Simulation summary

| formula | system | theory | remark | result |
|---|---|---|---|---|
| AlN (aluminium nitride) | substitutional gold on the aluminum site (Au_Al), charge +1, spin 3/2, about C3v symmetry, nucleus: Al with 4 N at 1.87 to 1.89 Å, 3.17 Å from the atom with the most spin, mean of 6 alike | PBEsol on HSE06 geometries | the isotropic part lacks core polarization | ²⁷Al isotropic hyperfine coupling constant -1.55 MHz; axial part b of the aluminum-27 hyperfine interaction (A∥ = A_iso + 2b) 0.56 MHz |
| S diffusion along the (10-11)[1-210] symmetric tilt grain boundary in hcp Ru | - | RPBE | the same calculation in r2SCAN missed its lab check | relative stability of substitutional S (energy above the lowest-energy S state there) 0.00 eV; relative stability of the S_Ru–V_Ru pair (energy above the most stable S state there) 1.08 eV; ΔE of the S interstitial or interstitialcy vs. the most stable S configuration there 0.96 eV |
| H-covered diamond(110) | reaction SiH3(g) + H* → SiH4(g) (abstraction by a radical) at a surface C atom, 1.07 nm² cell | rev-vdW-DF2//r2SCAN+rVV10 | r2SCAN+rVV10 missed its lab check on barriers | activation barrier relative to the adsorbed state 0.47 eV; transition-state energy relative to the separated reactants 0.24 eV; Ea,rev (from adsorbed products) 0.26 eV; Ea,overall incl. desorption (largest energy increase from any state to a later one) 0.47 eV |
| reaction Rh(acac)(CO)2* + H* → Rh(CO)2* + Hacac* on Rh(111) | Hacac: acetylacetone (enol), acac: acetylacetonate | harmonic transition-state theory on RPBE//rev-vdW-DF2 | a ligand is bound by another atom than usual; the saddle is only one stage's, and another may be higher; DFT didn't follow the whole path | base-10 logarithm of the per-site reverse rate constant in s⁻¹ at 300 °C and unit coverages 8.4 |
| amorphous GaZnO_x (Ga/Zn = 5/1) | hydroxyl's O at interstitial H (charge +1) | r2SCAN | such values missed their lab check; a learned potential made the glass; some sites include a lasting rearrangement of the glass | unsigned ¹⁷O QCC (C_Q), avg. of the 4 O(1 Ga, 1 Zn) sites 6.42 MHz |
| amorphous InGaO_x (In/Ga = 1/1) | In atom (with a share of the trapped electrons; neighbours O at 2.12 and 2.22 Å; nearest metal Ga at 3.09 Å; 2.48 Å from the defect) at an O vacancy holding one H (charge -1; as H on metal; the missing O was bonded to 2 In and 1 Ga; nearest metals Ga at 1.9 Å, In at 2.3 Å, In at 2.5 Å, In at 3.6 Å and Ga at 3.7 Å) | r2SCAN | not checked against measurements; a learned potential made the glass; it may ionize in a larger cell; metals trap two of the electrons, and in HSE06 such forms are almost never as stable as charge +1; without the cell's charged background, about 0.2 eV higher per unit of positive charge; with the core hole its sign may differ | initial-state chemical shift of the In 1s binding energy from its mean in the defect-free film -0.15 eV; initial-state indium 1s core-electron binding energy minus that of the same atom without the defect -0.43 eV |
| amorphous GaZnO_x (Ga/Zn = 1/1) | Ga atom (bonded to 5 O; 2.76 Å from the defect) at interstitial H (charge +1; as a hydroxyl; nearest metals Ga at 2.3 Å, Zn at 2.4 Å, Zn at 2.5 Å, Ga at 2.7 Å and Ga at 2.8 Å) | LAK on r2SCAN geometries | such values missed their lab check; a learned potential made the glass | ⁷¹Ga quadrupolar coupling constant C_Q -20.0 MHz |
| ferroelectric Pca2_1 ZrO2(111) film sandwiched between Ru(0001) electrodes under short-circuit conditions | 6 cation planes thick, hcp Ru strained to fit the film, abrupt single-domain model, polarization counted from cubic fluorite, with 1/2 O added and 1/2 H added for each outermost cation at its top interface, polarized away from the top interface | TASK on r2SCAN+rVV10 geometries | the same calculation in HSE06 missed its lab check | Φn (P pointing away from the interface) 2.37 eV; electron injection barrier at the electrode to which the polarization points 2.26 eV; p-type SBH (polarization away from the interface) 2.72 eV; hole Schottky barrier height with polarization pointing toward the interface 2.84 eV |